{"compound": "GeF4", "space_group": "I-43m", "system": "at 4 GPa", "method": "rVV10", "remark": "without LO-TO splitting", "ω_max(Γ) [cm-1]": 713}